Calculated properties

HSE12 run on BaZnCl4 [Pbcn], (001) surface plane, thickness t = 10.2 Å finished: computed smallest direct gap = 6.632 eV